First-principles data

Q: What does r2SCAN give for MnLi2SbSe4 [P2/m]?
A: The net spin moment is 0.53 μB/atom.

Task: estimate the r2SCAN result for U3Pd20Si6 [Fm-3m].
Answer: net spin moment 0.00 μB/atom

Q: What does r2SCAN give for RhV3Zr2 [R-3m]?
A: The net spin moment is 0.00 μB/atom.

Q: What does r2SCAN+U give for VSe2O6 [P2_1/c]?
A: The net spin moment is 0.11 μB/atom.

Task: estimate the r2SCAN+rVV10 result for SnPuTl2S4 [P2/m].
Answer: net spin moment 0.00 μB/atom

Q: What does r2SCAN+rVV10 give for RhMn3Te8 [R-3m]?
A: The net spin moment is 0.73 μB/atom.

Q: What does r2SCAN give for IrPtMgO6 [P-31c]?
A: The net spin moment is 0.00 μB/atom.

Q: What does r2SCAN give for ScB12H12 [C2/c]?
A: The net spin moment is 0.00 μB/atom.

Q: What does r2SCAN+U give for NpRbCl5 [C2/c]?
A: The net spin moment is 0.00 μB/atom.

Task: estimate the r2SCAN result for MgMnSn [Pnma].
Answer: net spin moment 0.00 μB/atom

Q: What does r2SCAN give for Mo5Fe3N8 [C2/m]?
A: The net spin moment is 0.00 μB/atom.

Q: What does r2SCAN give for Y8RuAu2 [C2/m]?
A: The net spin moment is 0.05 μB/atom.

Q: What does r2SCAN+U give for VCaP2O7 [P2_1/c]?
A: The net spin moment is 0.00 μB/atom.

Task: estimate the r2SCAN+U result for CrZn2SbO6 [P2_1/m].
Answer: net spin moment 0.30 μB/atom

Q: What does r2SCAN+U give for VNbMg30O32 [P4/mmm]?
A: The net spin moment is 0.00 μB/atom.

Task: estimate the r2SCAN+U result for SrCrF5 [P212121].
Answer: net spin moment 0.00 μB/atom